Computed values

According to HSE06@PBE, AlPO4 [I-4] has a calculated minimum direct band gap of 7.561 eV.